Relaxed structures from a DFT study of interstitial H near the interface of HfSiO4 on Si(001)

They can include metastable forms and reference structures, such as a clean host or a free molecule. Learned potentials proposed many of the starting structures, and made any amorphous part.

A periodic cell (H5Hf19O88Si123, charge -1), relaxed in r2SCAN:
235
Lattice="10.8885 0 0 0 10.8885 0 -1.2979 0.0441 32.6726" pbc="T T T"
O 1.224 3.904 0.026
O 3.606 6.809 0.041
O 9.283 1.432 0.109
Si 0.276 5.19 0.443
Si 4.836 5.768 0.434
Si 5.646 10.235 0.44
Si 8.135 2.489 0.621
Si 7.444 8.637 0.618
Si 10.369 0.343 0.684
Si 2.3 2.866 0.739
Si 2.565 7.908 0.719
Si 6.519 1.226 1.746
Si 9.346 4.171 1.732
Si 6.462 6.865 1.796
Si 3.858 9.517 1.843
Si 3.859 4.142 1.893
Si 9.204 9.561 1.87
Si 1.06 1.404 2.042
Si 1.122 6.689 2.043
Si 5.232 2.679 3.113
Si 7.903 5.482 3.09
Si 10.572 8.139 3.184
Si 2.486 10.874 3.217
Si 7.876 0.017 3.277
Si 10.597 2.838 3.292
Si 5.137 8.145 3.284
Si 2.522 5.412 3.388
Si 3.85 1.383 4.531
Si 6.571 4.083 4.496
Si 1.091 9.488 4.525
Si 9.238 1.424 4.607
Si 9.201 6.819 4.564
Si 6.516 9.533 4.625
Si 1.088 4.095 4.696
Si 3.829 6.819 4.703
Si 2.52 2.706 5.92
Si 5.224 5.426 5.945
Si 10.621 10.853 5.853
Si 5.151 0.027 5.952
Si 7.882 2.767 5.954
Si 10.582 5.492 5.96
Si 2.428 8.198 5.979
Si 7.873 8.17 5.969
Si 1.347 1.089 7.09
Si 6.513 1.402 7.301
Si 3.82 4.099 7.307
Si 9.171 4.189 7.325
Si 1.051 6.846 7.321
Si 3.803 9.553 7.332
Si 9.253 9.563 7.287
Si 6.52 6.817 7.356
H 0.368 2.058 7.985
Si 7.878 0.031 8.633
Si 2.433 5.474 8.632
Si 5.167 2.761 8.673
Si 7.862 5.494 8.73
Si -0.299 8.216 8.669
Si 5.15 8.183 8.677
Si 2.486 10.857 8.733
Si 10.33 3.021 8.93
Si 3.812 1.419 10.037
Si 3.753 6.832 10.037
Si 6.529 9.57 10.027
Si 9.133 1.392 10.084
Si 6.496 4.114 10.075
Si 1.091 4.198 10.08
Si 9.238 6.874 10.054
Si 1.047 9.546 10.062
Si -0.336 0.031 11.367
Si 5.172 0.057 11.381
Si 2.474 2.801 11.376
Si -0.275 5.538 11.406
Si 5.115 5.491 11.4
Si 2.403 8.184 11.426
Si 7.871 8.22 11.416
Si 7.805 2.726 11.456
Si 1.08 1.406 12.624
Si 9.222 4.146 12.674
Si 3.808 9.582 12.71
Si 3.798 4.151 12.825
Si 6.475 6.855 12.758
Si 9.206 9.596 12.801
Si 6.444 1.383 12.873
Si 1.042 6.857 12.852
Si -0.253 2.787 13.926
Si 2.416 0.068 13.994
Si 7.829 5.429 14.045
Si 5.149 8.274 14.129
Si 2.443 5.506 14.203
Si -0.348 8.231 14.183
Si 7.826 10.897 14.216
Si 5.105 2.776 14.253
Si 9.301 1.481 15.298
Si 1.032 4.065 15.418
Si 9.063 6.857 15.432
Si 1.131 9.615 15.42
Si 3.626 1.402 15.513
Si 3.839 6.899 15.54
Si 6.574 4.101 15.576
Si 6.498 9.521 15.683
Si -0.147 0.241 16.629
Si -0.529 5.327 16.574
Si 5.601 5.905 16.714
Si 8.334 2.997 16.791
Si 2.72 8.549 16.813
Si 4.872 10.813 16.82
Si 1.99 2.481 16.895
Si 7.298 7.571 16.887
O 9.333 4.234 17.258
O 0.863 1.329 17.425
O 3.83 9.659 17.543
H 9.956 10.375 17.636
O 0.296 6.2 17.673
O 5.337 0.84 18.109
O 8.182 2.074 18.105
H 5.226 5.557 18.107
O 2.066 8.214 18.284
O 2.377 3.016 18.377
O 7.606 7.557 18.508
Hf 0.564 7.18 19.305
O 3.131 0.655 19.622
Si 4.763 1.012 19.604
O -0.334 0.466 19.843
O 9.896 8.575 19.774
Hf 8.818 1.741 19.949
Hf 3.178 9.422 19.86
Hf 1.492 2.103 19.952
O 9.791 5.897 20.01
O -0.14 3.271 20.141
O 4.133 7.74 20.105
O 5.071 2.455 20.238
O 7.495 0.398 20.298
O 4.307 5.052 20.255
O 1.919 6.26 20.326
O 1.256 9.236 20.333
Hf 8.224 7.302 20.358
O 8.3 3.651 20.461
Si -0.246 9.856 20.506
O 5.185 10.546 20.465
Si 9.694 4.4 20.721
Si 3.489 6.374 20.739
Si 4.212 3.623 21.009
O 2.674 3.168 21.089
O 7.585 8.999 21.272
Si 6.605 10.373 21.434
O 7.027 6.235 21.657
O 1.368 0.957 21.887
O 3.154 9.767 22.047
O 9.319 1.671 22.108
O -0.64 9.91 22.07
O 9.945 4.74 22.296
O 3.595 6.568 22.321
O 9.276 7.37 22.356
O 4.879 3.887 22.5
O 5.721 9.253 22.602
Si 2.651 0.301 22.707
O 6.899 0.575 22.65
O 3.823 1.356 22.918
Si 8.004 1.674 23.121
Si 9.642 6.041 23.224
Hf 7.327 8.013 23.193
Hf -0.194 0.404 23.31
Hf 6.53 5.05 23.321
Hf 4.108 8.202 23.308
O 7.312 3.112 23.369
O 5.717 6.972 23.893
O 2.062 7.995 24.017
O 8.23 5.898 24.056
O 1.842 10.903 24.099
Hf 4.575 2.679 24.195
O 0.025 6.186 24.188
O 8.889 1 24.352
O 7.827 9.143 24.665
Si 1.329 6.819 24.881
O 5.679 1.298 25.012
O -0.243 10.025 24.95
O 5.613 4.387 25.167
O 2.428 5.664 25.209
O 3.968 9.206 25.155
O 3.009 3.114 25.321
Hf 1.742 9.432 25.719
Hf 8.857 10.323 25.794
Si 2.525 4.387 26.203
O 0.955 7.681 26.201
Si 5.908 1.091 26.576
Si 4.527 9.257 26.681
O 7.445 0.682 26.922
O 1.068 4.267 26.931
O -1.053 1.173 26.951
O 5.653 8.151 27.05
O 5.066 10.717 27.072
Hf 5.709 4.417 27.21
O 1.209 10.63 27.21
O 5.609 2.487 27.296
O 3.587 4.61 27.438
O 8.986 9.172 27.401
O 3.158 9.092 27.512
O 7.632 4.701 27.723
Si 0.212 0.771 27.82
O 1.138 2.01 28.394
O 5.195 6.136 28.639
Si 5.807 7.643 28.61
Hf 8.414 1.088 28.681
Hf 0.605 4.088 28.781
O 9.575 3.196 28.883
Si 8.484 8.882 28.901
O 3.551 0.843 29.047
Si 8.654 4.59 28.975
O -0.916 5.601 29.042
O 7.393 7.67 28.981
O -0.581 0.291 29.183
O 5.258 3.802 29.538
O 7.847 10.255 29.466
Si 2.323 1.689 29.571
O 1.627 5.707 29.635
O 4.918 8.566 29.572
Hf 3.687 5.039 29.704
Hf 3.36 9.777 29.669
O 7.174 2.07 29.771
O -1.076 8.496 29.815
O 2.419 3.301 29.889
O 1.633 8.765 29.922
O 7.729 4.548 30.316
Si 6.556 3.396 30.425
Hf 0.189 7.005 30.404
O 1.594 0.653 30.594
Hf 0.209 10.086 30.741
O 3.993 5.378 31.584
O 3.867 10.256 31.555
O -0.935 6.071 31.708
H 6.569 8.271 31.922
O 6.131 3.186 31.958
O -1.022 10.782 32.04
O 0.408 8.409 32.053
H 1.719 2.197 32.333

A periodic cell (H5Hf19O88Si123, net moment 1 μB), relaxed in r2SCAN:
235
Lattice="10.8885 0 0 0 10.8885 0 -1.2979 0.0441 32.6726" pbc="T T T"
O 1.22 3.909 0.031
O 9.278 1.431 0.114
O 3.613 6.813 0.052
Si 0.272 5.199 0.429
Si 4.841 5.767 0.422
Si 5.642 10.236 0.426
Si 8.13 2.493 0.612
Si 7.445 8.64 0.606
Si 10.369 0.342 0.675
Si 2.299 2.868 0.729
Si 2.564 7.913 0.706
Si 6.513 1.227 1.736
Si 9.344 4.175 1.72
Si 6.466 6.866 1.783
Si 3.857 9.52 1.833
Si 3.859 4.142 1.884
Si 9.203 9.561 1.861
Si 1.058 1.405 2.033
Si 1.122 6.695 2.031
Si 5.231 2.68 3.105
Si 7.904 5.483 3.079
Si 10.57 8.139 3.175
Si 2.485 10.875 3.208
Si 7.873 0.018 3.265
Si 10.595 2.84 3.276
Si 5.137 8.145 3.269
Si 2.52 5.414 3.375
Si 3.856 1.38 4.521
Si 6.575 4.08 4.485
Si 1.095 9.481 4.513
Si 9.239 1.425 4.59
Si 9.204 6.815 4.555
Si 6.515 9.529 4.61
Si 1.086 4.093 4.679
Si 3.833 6.818 4.686
Si 10.615 10.851 5.841
Si 5.158 0.023 5.944
Si 2.52 2.714 5.91
Si 7.884 2.763 5.948
Si 5.227 5.425 5.934
Si 10.587 5.491 5.956
Si 2.432 8.191 5.97
Si 7.873 8.168 5.958
Si 1.335 1.1 7.083
Si 6.515 1.398 7.294
Si 3.827 4.097 7.299
Si 9.175 4.184 7.321
Si 1.055 6.845 7.314
Si 6.521 6.816 7.344
Si 3.813 9.542 7.325
Si 9.255 9.557 7.279
H 0.368 2.05 7.979
Si 7.878 0.027 8.631
Si 2.438 5.475 8.63
Si 5.173 2.756 8.667
Si 7.858 5.496 8.729
Si -0.296 8.209 8.665
Si 5.156 8.178 8.681
Si 2.488 10.854 8.726
Si 10.345 3.003 8.928
Si 3.817 1.419 10.03
Si 3.758 6.83 10.039
Si 6.531 9.565 10.029
Si 9.137 1.379 10.086
Si 6.494 4.11 10.073
Si 1.103 4.191 10.079
Si 9.241 6.872 10.052
Si 1.047 9.54 10.056
Si -0.329 0.026 11.378
Si 5.172 0.054 11.384
Si 2.478 2.793 11.386
Si -0.271 5.539 11.411
Si 5.12 5.487 11.408
Si 2.405 8.182 11.431
Si 7.874 8.213 11.423
Si 7.8 2.722 11.462
Si 1.086 1.399 12.635
Si 9.228 4.138 12.675
Si 3.814 9.575 12.717
Si 3.807 4.142 12.832
Si 6.479 6.849 12.764
Si 9.213 9.584 12.806
Si 6.445 1.375 12.876
Si 1.05 6.851 12.855
Si -0.246 2.777 13.935
Si 2.423 0.059 14.006
Si 7.833 5.422 14.053
Si 5.154 8.264 14.14
Si 2.447 5.499 14.211
Si -0.343 8.216 14.188
Si 7.829 10.888 14.219
Si 5.115 2.769 14.262
Si 9.3 1.472 15.3
Si 1.036 4.058 15.426
Si 9.067 6.848 15.44
Si 1.135 9.6 15.422
Si 3.636 1.397 15.52
Si 6.58 4.096 15.587
Si 3.841 6.893 15.55
Si 6.504 9.514 15.689
Si -0.149 0.227 16.626
Si -0.52 5.324 16.587
Si 5.603 5.899 16.724
Si 8.339 2.989 16.801
Si 2.721 8.545 16.827
Si 4.879 10.807 16.828
Si 1.992 2.469 16.901
Si 7.301 7.565 16.896
O 9.339 4.227 17.256
O 0.867 1.312 17.403
O 3.837 9.653 17.532
H 9.954 10.361 17.633
O 0.306 6.201 17.674
O 5.343 0.834 18.113
O 8.189 2.059 18.104
H 5.224 5.548 18.114
O 2.061 8.219 18.29
O 2.371 3.005 18.38
O 7.61 7.555 18.509
Hf 0.566 7.178 19.318
O 3.134 0.652 19.62
Si 4.767 1.009 19.609
O -0.33 0.461 19.844
O 9.896 8.574 19.776
Hf 3.18 9.424 19.894
Hf 8.821 1.733 19.959
Hf 1.499 2.106 19.978
O 9.795 5.895 20.009
O -0.134 3.27 20.146
O 4.138 7.739 20.095
O 5.075 2.454 20.235
O 7.494 0.395 20.302
O 4.316 5.052 20.251
O 1.928 6.258 20.327
O 1.254 9.224 20.347
Hf 8.226 7.299 20.369
O 8.304 3.647 20.454
Si -0.246 9.852 20.513
O 5.185 10.544 20.472
Si 9.696 4.397 20.723
Si 3.499 6.374 20.737
Si 4.223 3.625 21.01
O 2.683 3.175 21.096
O 7.586 8.997 21.277
Si 6.606 10.369 21.442
O 7.03 6.233 21.658
O 1.373 0.956 21.89
O 9.32 1.669 22.108
O 3.155 9.766 22.053
O -0.642 9.912 22.076
O 9.943 4.738 22.298
O 3.605 6.572 22.318
O 9.28 7.368 22.353
O 4.888 3.887 22.5
O 5.722 9.251 22.607
Si 2.655 0.302 22.715
O 6.901 0.575 22.654
O 3.828 1.356 22.915
Si 8.007 1.674 23.124
Si 9.646 6.041 23.226
Hf 7.332 8.011 23.199
Hf -0.192 0.404 23.317
Hf 6.537 5.047 23.326
Hf 4.117 8.196 23.321
O 7.32 3.114 23.372
O 5.722 6.97 23.901
O 2.068 7.996 24.019
O 8.234 5.905 24.057
O 1.844 10.907 24.105
Hf 4.574 2.679 24.195
O 0.03 6.187 24.187
O 8.894 1.001 24.353
O 7.827 9.147 24.665
Si 1.334 6.819 24.881
O 5.675 1.299 25.013
O -0.24 10.024 24.954
O 5.614 4.386 25.165
O 2.435 5.664 25.206
O 3.968 9.211 25.16
O 3.008 3.112 25.322
Hf 1.741 9.432 25.722
Hf 8.857 10.324 25.796
Si 2.525 4.387 26.2
O 0.96 7.678 26.203
Si 5.908 1.094 26.577
Si 4.531 9.261 26.684
O 7.446 0.685 26.919
O -1.053 1.174 26.947
O 1.066 4.271 26.925
O 5.655 8.155 27.054
O 5.067 10.721 27.079
Hf 5.71 4.419 27.206
O 1.205 10.62 27.222
O 5.614 2.491 27.298
O 3.585 4.609 27.439
O 8.981 9.173 27.401
O 3.163 9.094 27.518
O 7.63 4.708 27.722
Si 0.21 0.773 27.817
O 1.138 2.011 28.387
O 5.192 6.138 28.637
Si 5.804 7.645 28.613
Hf 8.41 1.094 28.677
Hf 0.604 4.088 28.772
O 9.573 3.203 28.88
Si 8.476 8.888 28.901
O 3.551 0.844 29.045
Si 8.652 4.597 28.972
O -0.917 5.608 29.04
O 7.388 7.673 28.99
O -0.586 0.301 29.183
O 5.255 3.803 29.537
O 7.843 10.263 29.466
Si 2.322 1.69 29.564
O 1.626 5.71 29.629
O 4.912 8.564 29.578
Hf 3.684 5.04 29.691
Hf 3.354 9.775 29.651
O 7.177 2.074 29.778
O -1.081 8.503 29.812
O 2.415 3.302 29.886
O 1.625 8.762 29.914
O 7.729 4.554 30.316
Si 6.555 3.402 30.42
Hf 0.184 7.009 30.381
O 1.592 0.654 30.589
Hf 0.207 10.089 30.727
O 3.86 10.257 31.549
O 3.993 5.378 31.579
O -0.937 6.078 31.701
H 6.574 8.275 31.913
O 6.128 3.194 31.956
O 0.41 8.41 32.046
O -1.019 10.779 32.041
H 1.714 2.196 32.324

A periodic cell (H5Hf19O88Si123, charge +1), relaxed in r2SCAN:
235
Lattice="10.8885 0 0 0 10.8885 0 -1.2979 0.0441 32.6726" pbc="T T T"
O 1.207 3.913 0.036
O 9.237 1.421 0.139
O 3.606 6.823 0.078
Si 0.258 5.205 0.415
Si 4.831 5.77 0.416
Si 5.61 10.238 0.414
Si 8.1 2.5 0.616
Si 7.419 8.644 0.592
Si 10.346 0.34 0.671
Si 2.289 2.875 0.727
Si 2.545 7.924 0.702
Si 6.458 1.237 1.727
Si 9.331 4.179 1.71
Si 6.451 6.87 1.778
Si 3.835 9.527 1.838
Si 9.178 9.558 1.85
Si 3.843 4.151 1.889
Si 1.04 1.41 2.022
Si 1.106 6.698 2.024
Si 5.188 2.683 3.133
Si 7.888 5.481 3.068
Si 2.464 0.003 3.209
Si 7.82 0.008 3.232
Si 10.538 8.128 3.163
Si 10.59 2.848 3.266
Si 5.116 8.147 3.261
Si 2.506 5.426 3.373
Si 9.166 1.452 4.53
Si 6.562 4.085 4.485
Si 1.094 9.46 4.49
Si 3.815 1.376 4.566
Si 9.185 6.805 4.551
Si 6.486 9.527 4.606
Si 1.071 4.111 4.676
Si 3.818 6.831 4.688
Si 10.379 10.696 5.674
Si 5.227 5.441 5.928
Si 7.834 8.141 5.944
Si 5.152 0.027 5.956
Si 2.501 2.769 5.951
Si 7.871 2.773 5.956
Si 10.577 5.498 5.956
Si 2.42 8.198 5.987
H 0.454 0.623 6.646
Si 6.516 1.398 7.301
Si 3.852 4.128 7.315
Si 9.241 4.126 7.326
Si 1.055 6.838 7.321
Si 9.194 9.5 7.301
Si 3.794 9.568 7.335
Si 6.522 6.794 7.355
Si 1.311 1.593 7.572
Si 7.879 0.031 8.644
Si 2.452 5.486 8.649
Si -0.305 2.804 8.75
Si 5.189 2.761 8.678
Si 7.899 5.465 8.726
Si -0.279 8.206 8.671
Si 5.154 8.187 8.694
Si 2.502 10.894 8.793
Si 9.219 1.367 10.044
Si 6.547 9.556 10.041
Si 3.872 1.426 10.082
Si 6.522 4.104 10.079
Si 1.127 4.155 10.063
Si 3.778 6.83 10.055
Si 9.26 6.862 10.055
Si 1.06 9.537 10.078
Si -0.312 0.016 11.4
Si 5.213 0.043 11.417
Si 7.856 2.709 11.432
Si 2.506 2.796 11.41
Si -0.247 5.516 11.399
Si 5.147 5.482 11.417
Si 2.427 8.176 11.445
Si 7.892 8.199 11.43
Si 1.112 1.391 12.646
Si 9.255 4.126 12.674
Si 3.837 9.568 12.734
Si 3.841 4.138 12.848
Si 1.078 6.824 12.85
Si 6.5 6.842 12.776
Si 9.235 9.565 12.816
Si 6.507 1.367 12.873
Si -0.221 2.769 13.941
Si 2.448 0.053 14.019
Si 7.857 5.41 14.053
Si 2.476 5.487 14.223
Si -0.317 8.188 14.184
Si 5.174 8.254 14.155
Si 7.861 10.873 14.231
Si 5.161 2.757 14.258
Si 9.328 1.462 15.307
Si 1.06 4.048 15.433
Si 9.09 6.832 15.443
Si 1.156 9.578 15.415
Si 3.674 1.392 15.518
Si 6.61 4.086 15.591
Si 3.861 6.883 15.566
Si 6.528 9.505 15.698
Si -0.124 0.206 16.621
Si -0.494 5.315 16.597
Si 5.627 5.884 16.729
Si 8.365 2.977 16.808
Si 2.738 8.538 16.838
Si 4.902 10.799 16.835
Si 2.018 2.456 16.903
Si 7.324 7.553 16.899
O 9.366 4.214 17.259
O 0.906 1.284 17.381
O 3.855 9.648 17.522
H 9.98 10.343 17.63
O 0.328 6.202 17.673
O 5.357 0.828 18.118
O 8.204 2.042 18.101
H 5.253 5.525 18.119
O 2.066 8.226 18.293
O 2.38 2.997 18.38
O 7.629 7.548 18.507
Hf 0.574 7.179 19.326
O 3.142 0.649 19.619
Si 4.775 1.007 19.614
O -0.323 0.457 19.841
O 9.901 8.573 19.778
Hf 3.186 9.426 19.92
Hf 8.828 1.726 19.967
Hf 1.51 2.107 19.993
O 9.806 5.893 20.008
O -0.123 3.268 20.149
O 4.148 7.74 20.088
O 5.082 2.455 20.233
O 4.328 5.054 20.248
O 7.497 0.393 20.306
O 1.939 6.258 20.326
O 8.313 3.645 20.444
Hf 8.235 7.296 20.377
O 1.257 9.217 20.356
Si -0.242 9.851 20.517
O 5.189 10.543 20.479
Si 9.704 4.395 20.722
Si 3.511 6.377 20.735
Si 4.235 3.629 21.01
O 2.694 3.18 21.1
O 7.589 8.994 21.28
Si 6.61 10.367 21.449
O 7.035 6.23 21.659
O 1.378 0.955 21.889
O 9.322 1.67 22.109
O 3.158 9.765 22.061
O -0.64 9.915 22.079
O 9.944 4.735 22.297
O 3.614 6.577 22.316
O 9.287 7.365 22.351
O 4.896 3.889 22.5
O 5.725 9.247 22.612
Si 2.657 0.303 22.721
O 6.903 0.575 22.659
O 3.829 1.357 22.914
Si 8.009 1.675 23.126
Si 9.652 6.038 23.227
Hf 7.336 8.007 23.203
Hf -0.192 0.407 23.32
Hf 6.544 5.045 23.328
Hf 4.124 8.192 23.332
O 7.325 3.116 23.374
O 5.727 6.968 23.909
O 2.07 7.998 24.024
O 8.239 5.908 24.059
O 1.842 10.912 24.108
Hf 4.566 2.684 24.194
O 0.037 6.184 24.186
O 8.896 1.002 24.355
O 7.826 9.147 24.667
Si 1.336 6.82 24.883
O 5.665 1.306 25.017
O -0.241 10.027 24.959
O 5.611 4.386 25.167
O 2.44 5.669 25.213
O 3.963 9.219 25.166
O 3.003 3.113 25.324
Hf 1.73 9.435 25.721
Hf 8.852 10.327 25.796
Si 2.519 4.388 26.2
O 0.957 7.68 26.204
Si 5.9 1.1 26.579
Si 4.527 9.27 26.686
O 7.438 0.684 26.916
O -1.061 1.18 26.946
O 1.058 4.275 26.922
O 5.65 8.165 27.062
O 5.055 10.731 27.088
Hf 5.704 4.424 27.2
O 1.196 10.615 27.236
O 5.62 2.496 27.308
O 3.576 4.604 27.446
O 8.969 9.177 27.405
O 3.16 9.095 27.525
O 7.619 4.72 27.727
Si 0.201 0.776 27.815
O 1.127 2.015 28.388
O 5.18 6.142 28.638
Si 5.792 7.649 28.618
Hf 8.397 1.103 28.672
Hf 0.593 4.092 28.765
O 9.562 3.214 28.88
Si 8.458 8.897 28.901
Si 8.64 4.607 28.974
O -0.928 5.62 29.042
O 7.374 7.68 29.002
O 3.532 0.842 29.057
O -0.601 0.31 29.184
O 5.244 3.806 29.547
O 7.829 10.273 29.468
Si 2.305 1.695 29.569
O 1.615 5.717 29.627
O 4.896 8.562 29.588
Hf 3.333 9.767 29.628
Hf 3.674 5.041 29.679
O 7.175 2.078 29.795
O -1.099 8.514 29.816
O 2.4 3.307 29.89
O 1.597 8.764 29.906
O 7.72 4.562 30.322
Si 6.547 3.409 30.422
Hf 0.169 7.016 30.359
O 1.566 0.669 30.601
Hf 0.189 10.098 30.719
O 3.823 10.249 31.548
O 3.976 5.382 31.58
O -0.948 6.09 31.7
H 6.55 8.276 31.9
O 6.115 3.207 31.963
O 0.4 8.418 32.046
O -1.042 10.78 32.043
H 1.713 2.201 32.331

A periodic cell (H5Hf19O88Si123, charge +1), relaxed in r2SCAN:
235
Lattice="10.8885 0 0 0 10.8885 0 -1.2979 0.0441 32.6726" pbc="T T T"
O 9.241 1.45 0.139
O 1.2 3.954 0.057
O 3.598 6.838 0.074
Si 0.251 5.248 0.429
Si 4.828 5.79 0.417
Si 5.621 10.266 0.422
Si 8.1 2.526 0.615
Si 7.429 8.671 0.601
Si 10.349 0.369 0.673
Si 2.281 2.904 0.73
Si 2.547 7.946 0.705
Si 6.472 1.261 1.743
Si 9.326 4.216 1.7
Si 6.45 6.895 1.775
Si 3.835 9.553 1.832
Si 3.843 4.172 1.888
Si 9.185 9.589 1.86
Si 1.039 1.436 2.029
Si 1.105 6.743 2.042
Si 5.186 2.705 3.134
Si 7.885 5.509 3.066
Si 2.465 0.019 3.212
Si 10.556 8.192 3.194
Si 7.849 0.048 3.251
Si 10.582 2.892 3.251
Si 5.11 8.168 3.253
Si 2.504 5.448 3.371
Si 9.208 1.484 4.545
Si 6.556 4.111 4.479
Si 9.201 6.83 4.538
Si 1.076 9.538 4.544
Si 3.801 1.405 4.561
Si 6.477 9.562 4.585
Si 1.08 4.121 4.673
Si 3.817 6.849 4.683
Si 10.633 0.118 5.836
Si 5.136 0.044 5.947
Si 7.869 2.796 5.937
Si 5.212 5.446 5.928
Si 7.814 8.145 5.909
Si 2.442 2.724 5.972
Si 10.565 5.497 5.951
Si 2.425 8.227 5.978
Si 9.034 9.784 7.039
Si 1.073 1.374 7.338
Si 6.492 1.433 7.283
Si 3.831 4.098 7.29
Si 9.239 4.12 7.327
Si 1.106 6.796 7.295
Si 3.795 9.573 7.338
Si 6.517 6.805 7.353
H 10.082 9.042 7.974
Si 2.472 5.449 8.65
Si 2.441 0.026 8.709
Si 7.832 0.076 8.657
Si -0.283 2.754 8.682
Si 5.165 2.765 8.673
Si 7.885 5.451 8.71
Si 5.147 8.186 8.691
Si -0.069 7.99 8.907
Si 3.828 1.406 10.038
Si 9.232 1.379 10.026
Si 1.114 4.111 10.026
Si 6.537 9.546 10.035
Si 6.514 4.092 10.075
Si 3.785 6.816 10.053
Si 9.215 6.806 10.102
Si 1.139 9.555 10.137
Si 5.191 0.041 11.39
Si 7.857 2.698 11.425
Si 2.5 2.782 11.395
Si -0.234 5.469 11.401
Si 5.151 5.471 11.419
Si 7.884 8.207 11.444
Si -0.319 10.897 11.395
Si 2.468 8.154 11.483
Si 1.111 1.382 12.642
Si 9.25 4.104 12.683
Si 3.835 4.125 12.838
Si 1.078 6.803 12.848
Si 6.497 6.833 12.782
Si 3.861 9.565 12.752
Si 9.238 9.561 12.821
Si 6.494 1.357 12.855
Si -0.22 2.754 13.947
Si 2.448 0.044 14.018
Si 7.86 5.402 14.055
Si 5.158 2.749 14.25
Si 2.478 5.473 14.225
Si -0.316 8.173 14.181
Si 5.186 8.246 14.171
Si 7.851 10.868 14.224
Si 9.32 1.45 15.305
Si 1.06 4.037 15.435
Si 9.092 6.823 15.444
Si 1.157 9.564 15.411
Si 3.674 1.385 15.517
Si 6.608 4.077 15.587
Si 3.861 6.874 15.57
Si 6.535 9.5 15.708
Si -0.129 0.19 16.614
Si -0.492 5.307 16.6
Si 5.629 5.876 16.73
Si 8.363 2.969 16.808
Si 2.738 8.532 16.841
Si 4.903 10.794 16.837
Si 2.016 2.443 16.902
Si 7.328 7.545 16.904
O 9.364 4.207 17.256
O 0.904 1.269 17.365
O 3.855 9.643 17.519
H 9.982 10.329 17.629
O 0.328 6.193 17.677
O 5.355 0.825 18.119
O 8.205 2.036 18.102
H 5.258 5.513 18.119
O 2.063 8.225 18.294
O 2.373 2.983 18.379
O 7.633 7.539 18.51
Hf 0.575 7.175 19.329
O 3.144 0.648 19.622
Si 4.776 1.006 19.616
O -0.32 0.455 19.843
O 9.903 8.572 19.78
Hf 3.188 9.426 19.929
Hf 8.832 1.724 19.969
Hf 1.512 2.107 20.004
O 9.808 5.891 20.012
O 4.15 7.74 20.083
O 5.083 2.455 20.233
O -0.12 3.268 20.154
O 7.499 0.392 20.308
O 4.332 5.054 20.251
O 1.943 6.258 20.328
O 8.316 3.643 20.444
Hf 8.236 7.295 20.384
O 1.259 9.214 20.361
Si -0.24 9.849 20.52
O 5.191 10.543 20.482
Si 9.705 4.394 20.727
Si 3.515 6.378 20.736
Si 4.24 3.63 21.013
O 2.698 3.183 21.104
O 7.59 8.994 21.284
Si 6.612 10.368 21.453
O 7.037 6.231 21.664
O 1.381 0.955 21.893
O 9.325 1.669 22.109
O 3.161 9.767 22.066
O -0.638 9.915 22.081
O 9.944 4.736 22.303
O 3.62 6.583 22.316
O 9.289 7.366 22.354
O 4.9 3.89 22.504
O 5.727 9.25 22.617
Si 2.66 0.304 22.727
O 6.905 0.579 22.661
O 3.831 1.36 22.919
Si 8.013 1.678 23.127
Si 9.654 6.04 23.231
Hf 7.34 8.01 23.209
Hf -0.19 0.406 23.325
Hf 6.548 5.045 23.335
Hf 4.128 8.194 23.341
O 7.335 3.122 23.373
O 5.73 6.972 23.915
O 2.073 8.004 24.026
O 8.242 5.913 24.064
O 1.843 10.914 24.113
Hf 4.563 2.69 24.2
O 0.04 6.188 24.188
O 8.9 1.006 24.356
O 7.829 9.153 24.669
Si 1.339 6.826 24.885
O 5.669 1.316 25.018
O -0.24 10.029 24.963
O 5.612 4.391 25.168
O 2.444 5.675 25.211
O 3.965 9.225 25.172
O 3.001 3.119 25.331
Hf 1.734 9.441 25.729
Hf 8.854 10.333 25.801
Si 2.521 4.398 26.203
O 0.962 7.684 26.208
Si 5.904 1.11 26.581
Si 4.528 9.282 26.694
O 7.44 0.691 26.918
O -1.06 1.191 26.946
O 1.059 4.291 26.925
O 5.655 8.181 27.069
O 5.054 10.745 27.089
Hf 5.706 4.435 27.206
O 1.197 10.629 27.234
O 5.625 2.507 27.309
O 3.579 4.617 27.447
O 8.971 9.183 27.408
O 3.161 9.108 27.532
O 7.621 4.736 27.731
Si 0.203 0.79 27.816
O 1.13 2.03 28.387
O 5.18 6.158 28.641
Si 5.795 7.664 28.625
Hf 8.4 1.117 28.674
Hf 0.594 4.108 28.77
O 9.564 3.228 28.881
Si 8.461 8.909 28.906
Si 8.642 4.622 28.979
O -0.926 5.633 29.05
O 7.377 7.693 29.01
O 3.535 0.858 29.057
O -0.598 0.326 29.185
O 5.246 3.822 29.542
O 7.833 10.287 29.468
Si 2.308 1.711 29.569
O 1.617 5.733 29.629
O 4.899 8.578 29.595
Hf 3.339 9.787 29.641
Hf 3.675 5.058 29.682
O 7.174 2.092 29.793
O -1.094 8.53 29.819
O 2.402 3.323 29.89
O 1.604 8.783 29.916
O 7.721 4.574 30.326
Si 6.546 3.422 30.421
Hf 0.175 7.036 30.367
O 1.572 0.685 30.602
Hf 0.191 10.117 30.725
O 3.977 5.401 31.581
O 3.837 10.277 31.554
O -0.949 6.122 31.708
H 6.56 8.306 31.91
O 6.107 3.219 31.959
O -1.041 10.808 32.043
O 0.399 8.442 32.051
H 1.692 2.24 32.318
